evGW0@r2SCAN gives MgB2GeN4 [I-42m] (-1.2% uniaxial strain along [100]) a calculated band-gap energy of 4.56 eV.
HSE06 hybrid DFT predicts that Ra4S3O [C2/m] has a calculated min. direct gap of 2.942 eV.
r2SCAN meta-GGA predicts that Mn3Pb [Cmcm] has a magnetic moment of 2.96 μ_B/atom.
PET-OMat-S (machine-learned potential) predicts that GaBr2I [P6_3/mmc] (-1% biaxial strain in the (11-20) plane) has a cell volume per atom of 42.7 Å^3/atom.
evGW@r2SCAN gives 2H-WTe2 a calculated band-gap energy of 1.18 eV. Experimentally, WTe2 (1T') has a band gap of 0.06 eV (monolayer, film, epitaxial, approximate, spin-orbit gap, STS and ARPES).
DFT (PBEsol) predicts that Au2SiBi2 [P2_1/m] has an average nearest-neighbor distance around Si (CN = 3) of 2.442 Å.
DFT (PBEsol) gives SrMg5As4 [P-3m1] a bulk modulus of 54 GPa.
r2SCAN meta-GGA predicts that BeTe [P4_2/mnm] (-1% uniaxial strain along [110]) has a strain averaged over the two transverse directions of 0.298 %.
BEEF-vdW gives HSbS2 [C2/m] (+2.4% biaxial strain in the (010) plane) a cell volume per atom of 25.2 Å^3/atom.
HISS+SOC gives InB3N3As [R3m] (remark: doubtful) a calculated min. direct gap of 0.563 eV.
vdW-DF3-opt1 gives LaAuIn5 [P4/mmm] an electronic DOS in a window of about ±0.2 eV centered on the Fermi energy of 0.451 states/eV per atom.
PET-OMat-S (machine-learned potential) gives Y2Zn4AlGa3 [C222] (remark: without LO-TO splitting) a highest Γ-point phonon frequency of 283 cm^-1.
PET-MAD-S 1.6 (machine-learned potential) gives CaBeZnTe3 [P3m1] a cell volume per atom of 30.8 Å^3/atom.
GFN1-xTB (tight binding) gives beta-Sn [I4_1/amd] (+1.6% biaxial strain in the (100) plane, other dimensions held) (remark: doubtful) an E(ε) − E(0) of -63.79 meV per atom and a direction-averaged in-plane stress σip (positive for tension) of -3.089 GPa.
DFT (PBEsol) gives CrMnAl [I4mm] (remark: without LO-TO splitting) a highest Γ-point phonon frequency of 427 cm^-1.
MACE-MPA-0 (machine-learned potential) predicts that Mn6N [P-31m] has a lowest Γ-point phonon frequency excluding acoustic modes (imaginary reported as negative) of 123.3 cm^-1.